Simulation summary

With rev-vdW-DF2, we obtain for an adlayer of vtms on Al/Cu-terminated η2-CuAl(001) (axes b < c < a) (1.23 nm² cell, vtms: vinyltrimethylsilane, SiC5H12) (remark: not checked against measurements) a mean adsorption energy per adsorbate (negative if bound) (0.8 per nm²) of -1.67 eV, a mean adsorption energy per adsorbate (negative if bound) (1.6 per nm²) of -1.68 eV, a mean adsorption energy per adsorbate (negative if bound) (2.4 per nm²) of -1.58 eV and a mean adsorption energy per adsorbate (negative if bound) (3.2 per nm²) of -1.20 eV.
Calculations on an adlayer of CH2CHCHCH2 on Ir(100) (1.19 nm² cell) with r2SCAN+rVV10//rev-vdW-DF2 yield a mean adsorption energy per adsorbate (negative if bound) (0.8 per nm²) of -3.48 eV, a mean adsorption energy per adsorbate (negative if bound) (1.7 per nm²) of -3.44 eV, a mean adsorption energy per adsorbate (negative if bound) (2.5 per nm²) of -3.33 eV and a mean adsorption energy per adsorbate (negative if bound) (3.4 per nm²) of -3.26 eV.
Calculations on MoO3-covered Mo(111) (simulation cell of 1.2 nm² in the surface plane) with optB88-vdW//rev-vdW-DF2 (remark: not checked against measurements) yield a mean adsorption energy per adsorbate (negative if bound) (0.8 per nm²) of -7.78 eV, a mean adsorption energy per adsorbate (negative if bound) (1.7 per nm²) of -7.66 eV, a mean adsorption energy per adsorbate (negative if bound) (2.5 per nm²) of -7.48 eV, a mean adsorption energy per adsorbate (negative if bound) (3.3 per nm²) of -7.16 eV and a mean adsorption energy per adsorbate (negative if bound) (4.2 per nm²) of -6.71 eV.
With r2SCAN+rVV10//rev-vdW-DF2, we obtain for a layer of adsorbed NO on the Al/Cu-terminated (101) facet of θ-CuAl2 (simulation cell of 1.41 nm² in the surface plane) (remark: not checked against measurements; at best metastable in rev-vdW-DF2) a mean adsorption energy per adsorbate (negative if bound) (0.7 per nm²) of -3.08 eV.
With optB88-vdW//rev-vdW-DF2, we obtain for an adlayer of NO on Al-terminated D023-ZrAl3(110) (1.47 nm² cell) (remark: not checked against measurements; the surface itself rearranges; at best metastable in rev-vdW-DF2; lies above a mixture of thinner and denser layers in rev-vdW-DF2) a mean adsorption energy per adsorbate (negative if bound) (6.8 per nm²) of -2.71 eV.
Calculations on AlCl adlayer on Al-terminated NiAl(100) (simulation cell of 1.0 nm² in the surface plane) with optB88-vdW//rev-vdW-DF2 (remark: not checked against measurements; at best metastable in rev-vdW-DF2; a forced packing, past saturation) yield a mean adsorption energy per adsorbate (negative if bound) (12.1 per nm²) of -1.41 eV.